Computed values

| Formula | Theory | Cell volume per atom [Å3/atom] |
|---|---|---|
| sigma-Ta2Al | r2SCAN | 17.0 |